Simulation summary

Ta6 cluster on freestanding monolayer MoS2 with one in 16 top S atoms missing, lowest heaped or upright form
functional: r2SCAN+rVV10
shortest Ta-Ta distance within the cluster: 2.44 Å
shortest distance to a surface S atom: 2.37 Å
net Bader charge on the cluster: 2.59 e
net Hirshfeld spin moment on the cluster: 1.5 μB
adhesion energy against the free cluster frozen in this shape (positive if bound): 9.69 eV

Ta_5 on clean Ti-terminated TiN(111), lowest heaped or upright form
functional: GGA-PBEsol
remark: includes a change of the slab's own moment; the slab's magnetism may be an artefact
shortest Ta-Ta distance within the cluster: 2.48 Å
shortest distance to a surface Ti atom: 2.66 Å
net Bader charge on the cluster: -1.67 e
net Hirshfeld spin moment on the cluster: 0.0 μB
adhesion energy against the free cluster frozen in this shape (positive if bound): 14.46 eV

Ta_4 cluster on 1L-WS2, lowest flat-lying form
functional: r2SCAN+rVV10
shortest Ta-Ta distance within the cluster: 2.42 Å
shortest distance to a surface S atom: 2.37 Å
net Bader charge on the cluster: 1.77 e
net Hirshfeld spin moment on the cluster: 1.3 μB
adhesion energy against the free cluster frozen in this shape (positive if bound): 4.56 eV

a 2-atom Ta cluster on bare α-Al2O3(0001), lowest flat-lying form
functional: r2SCAN+rVV10
shortest Ta-Ta distance within the cluster: 2.43 Å
shortest distance to a surface O atom: 2.09 Å
net Bader charge on the cluster: 0.93 e
net Hirshfeld spin moment on the cluster: 1.1 μB
adhesion energy against the free cluster frozen in this shape (positive if bound): 5.75 eV

Ta_5/h-BN monolayer, lowest heaped or upright form
functional: r2SCAN+rVV10
shortest Ta-Ta distance within the cluster: 2.53 Å
shortest distance to a surface N atom: 2.27 Å
net Bader charge on the cluster: 1.15 e
net Hirshfeld spin moment on the cluster: 1.1 μB
adhesion energy against the free cluster frozen in this shape (positive if bound): 2.64 eV